## (010)-oriented orthorhombic TlCdBr$_3$ surface (Pnma), 6.1 Å slab
HISS results
ionization potential (IP): 7.68 eV

## RhPdO2 (R-3m), (10-10) surface, 5.2 Å film
HISS results
remark: doubtful: it includes the strain energy of another functional's geometry
γ$_{surf}$: 2.32 J/m^2

## (100)-oriented K2NiF4-type dicalcium silicate surface (I4/mmm), 8.9 Å slab
r2SCAN+D3(BJ) results
computed band-gap energy: 3.02 eV

## trigonal Ta$_6$CN$_2$ (P$\bar{3}$m1)
GGA-PBEsol results
near-Fermi-level density of states (DOS, window half-width ≈ 0.4 eV): 0.377 states/eV per atom

## In3PAs2 (P-3m1), neutral P vacancy, 24-atom cell
HISS results
near-Fermi-level density of states (DOS, window half-width ≈ 0.4 eV): 0.275 states/eV per atom

## WTiMo2Te8 (P1), neutral Te vacancy (site 2 of 8), 24-atom cell
MS0 results
near-Fermi-level density of states (DOS, window half-width ≈ 0.4 eV): 0.197 states/eV per atom

## YCuSTe (P21/c), (100) surface, 12.4 Å film
vdW-DF results
remark: doubtful: it includes the strain energy of another functional's geometry
γ$_{surf}$: 0.75 J/m^2

## monoclinic K$_3$AlO$_3$ (C2/m), neutral aluminum-site vacancy, 28-atom supercell
r²SCAN results
average outward breathing displacement of the defect's nearest neighbours: 0.298 Å
largest displacement magnitude among host-lattice atoms: 0.393 Å

## LaScZn2 (P4/mmm), (110) surface, 4.9 Å film
GGA-PBEsol results
γ$_{surf}$: 1.13 J/m^2

## tetragonal HfCo$_2$BSi (I4mm)
r2SCAN+rVV10 results
near-Fermi-level density of states (DOS, window half-width ≈ 0.4 eV): 0.426 states/eV per atom

## hexagonal GeSi$_5$ (P6$_3$mc), neutral silicon on the germanium site, 48-atom cell, Ge-rich growth conditions
SCAN results
remark: doubtful: it includes the strain energy of another functional's geometry
formation enthalpy: -0.12 eV

## tetragonal ScNi$_2$Ag (P4/mmm)
r²SCAN results
near-Fermi-level density of states (DOS, window half-width ≈ 0.4 eV): 0.398 states/eV per atom

## tetragonal YZnGa$_2$ (P4/mmm), neutral yttrium-site vacancy, 32-atom supercell
DFT-LDA results
near-Fermi-level density of states (DOS, window half-width ≈ 0.4 eV): 0.402 states/eV per atom

## Ca2VIr3 (P63/mmc), neutral Ca vacancy, 36-atom cell, from the pure elements
r²SCAN results
formation enthalpy: 2.65 eV

## monoclinic WMoS$_2$Se$_2$ (P2/m), two-dimensional (2D) nanosheet, 2 monolayers
rVV10 results
cleavage energy: 0.49 J/m^2

## hexagonal V$_2$W (P6$_3$/mmc)
r²SCAN results
near-Fermi-level density of states (DOS, window half-width ≈ 0.4 eV): 0.706 states/eV per atom

## Zr6CN2 (P-31m)
GGA-PBEsol results
min. optical phonon freq. at Γ (imag. as negative): 149.1 cm-1

## orthorhombic Hf$_2$MoPtSi$_2$ (Pmn2$_1$)
HSE results
near-Fermi-level density of states (DOS, window half-width ≈ 0.4 eV): 0.395 states/eV per atom

## orthorhombic MgSiN2 (Pna21), Mn substituting for Si, 1 in 8
PBEsol+U results
net spin magnetic moment per cell: 3 μ_B
maximum atom-resolved spin moment: 3.015 μ_B

## cubic NbRhNi$_4$ (F$\bar{4}$3m), neutral rhodium on the niobium site, 24-atom supercell
r²SCAN results
near-Fermi-level density of states (DOS, window half-width ≈ 0.4 eV): 0.953 states/eV per atom
spin polarization ratio near the Fermi energy: -39.83 %
maximum atom-resolved spin moment: 0.845 μ_B

## Rb2LiCoCl6 (P-3m1), (11-20) surface, 6.8 Å film
r2SCAN+rVV10 results
γ$_{surf}$: 0.30 J/m^2

## tetragonal MgPt$_5$As (P4/mmm), lithium incorporated on the magnesium sublattice, site fraction 1/4
PET-OMAD-S (machine-learned potential) results
energy of substitution: 1.01 eV

## monoclinic GeS$_2$ (germanium disulfide) (Pc), ruthenium incorporated on the germanium sublattice (site 5 of 6), site fraction 1/12
GGA-PBEsol results
remark: doubtful: a label or description may not fit the structure that was computed
mean dopant-site bond length (CN = 4): 2.234 Å

## Fe3O4 (Fd-3m), Zr substituting for Fe (4-fold site), 16.7% Zr
optB86b-vdW results
remark: doubtful: the cells may be in different spin or electronic states, so their differences needn't come from the stated change
near-Fermi-level density of states (DOS, window half-width ≈ 0.4 eV): 0.676 states/eV per atom
spin polarization ratio near the Fermi energy: -64.49 %
net spin magnetic moment per cell: 22.05 μ_B
maximum atom-resolved spin moment: 3.794 μ_B